trigonal cadmium mercury zinc selenide (CdHg₄Zn₃Se₈) (space group P3m1), keeping the CdHg₄Zn₃S₈ lattice
functional: HSE12s
calculated band gap: 0.72 eV